formula  symmetry  case  lab value  method  result
RuCuC5N6O  I4mm  -  -  DD-RSH-CAM  strong optical absorption onset E_onset at 10 μm⁻¹ 7.422 eV; optical reflectivity at a wavelength of 589 nm 4.524 %; index of refraction at 589 nm 1.540; optical constant k at λ = 589 nm 0.000; index of refraction at 193 nm 1.778; optical constant k at λ = 193 nm 0.012
Sr2TiPtO6  Fm-3m  -  -  sX-LDA  strong optical absorption onset E_onset at 10 μm⁻¹ 3.986 eV; optical reflectivity at a wavelength of 589 nm 17.35 %; index of refraction at 589 nm 2.428; optical constant k at λ = 589 nm 0.000; index of refraction at 193 nm 2.296; optical constant k at λ = 193 nm 1.645
Ba1 Hf1 Se3  Amm2  -  -  DFT (r2SCAN)  strong optical absorption onset E_onset at 10 μm⁻¹ 1.689 eV; optical reflectivity at a wavelength of 589 nm 33.22 %; index of refraction at 589 nm 3.486; optical constant k at λ = 589 nm 0.871; index of refraction at 193 nm 2.294; optical constant k at λ = 193 nm 1.634
calcium zirconium trioxide  Amm2  -  CaZrO3 (orthorhombic perovskite, Pnma): refractive index = 2.05 (at 589 nm, least principal value)  M05-2X  strong optical absorption onset E_onset at 10 μm⁻¹ 9.131 eV; optical reflectivity at a wavelength of 589 nm 8.201 %; index of refraction at 589 nm 1.803; optical constant k at λ = 589 nm 0.000; index of refraction at 193 nm 1.988; optical constant k at λ = 193 nm 0.000
Al2 In3 P3 Sb2  Imm2  lattice parameters set to In3Al2As3Sb2 values  -  hybrid DFT (HSE06)  strong optical absorption onset E_onset at 10 μm⁻¹ 2.204 eV; optical reflectivity at a wavelength of 589 nm 34.10 %; index of refraction at 589 nm 3.767; optical constant k at λ = 589 nm 0.372; index of refraction at 193 nm 1.229; optical constant k at λ = 193 nm 2.361
calcium fluoride hydride  Pmmn  -  -  evGW0@PBEsol  strong optical absorption onset E_onset at 10 μm⁻¹ 6.920 eV; optical reflectivity at a wavelength of 589 nm 5.045 %; index of refraction at 589 nm 1.579; optical constant k at λ = 589 nm 0.000; index of refraction at 193 nm 1.904; optical constant k at λ = 193 nm 0.022
As1 S3 Sn1  C2/m  -  -  r2SCAN+rVV10  strong optical absorption onset E_onset at 10 μm⁻¹ 2.054 eV; optical reflectivity at a wavelength of 589 nm 37.98 %; index of refraction at 589 nm 4.129; optical constant k at λ = 193 nm 1.777
antifluorite Mg2Ge  Fm-3m  +2% uniaxial strain along [001]  unstrained Mg2Ge (Fm-3m): refractive index = 3.73  mTASK  strong optical absorption onset E_onset at 10 μm⁻¹ 3.181 eV; optical reflectivity at a wavelength of 589 nm 29.08 %; index of refraction at 589 nm 3.340; optical constant k at λ = 589 nm 0.000; index of refraction at 193 nm 0.972; optical constant k at λ = 193 nm 2.561